Computed values

Crystal, Space group, System, Functional, Result, expt.
trigonal calcium indium sulfide Ca₂In₂S₅, No. 164, -, optB86b-vdW, cell volume per atom 25 A^3/atom, -
monoclinic magnesium beryllium selenide MgBe₂Se₃, No. 9, -, TASK, calculated smallest vertical gap minus fundamental gap at the TASK level 0.28 eV, -
triclinic zinc nickel oxide ZnNi₉O₁₀, No. 2, -, r2SCAN+U, compression modulus 211 GPa, -
(103) scheelite zirconium orthogermanate surface, -, -, r2SCAN+rVV10, surface energy per unit area 1.8 J m⁻², -
(100) monoclinic bismuth scandium sulfide Bi₃ScS₆ surface, No. 11, -, DFT (r2SCAN), surface energy per unit area 0.2 J m⁻², -
rhombohedral germanium(II) telluride, -, -, r2SCAN+D4, density 5.94 g/cm^3; energy above the convex hull of competing phases 20 meV atom⁻¹, density 6.14 g/cm³
scheelite-type PbWO4, I41/a, (123) surface, r2SCAN+rVV10, surface energy per unit area 0.5 J m⁻², -
Mg2V2O7, C2/c, -, G₀W₀@r2SCAN, calculated spin-orbit-corrected G0W0 minimum direct gap 6.01 eV; lowest direct bandgap relative to the fundamental bandgap (one-shot GW with spin-orbit interaction) 0.15 eV, -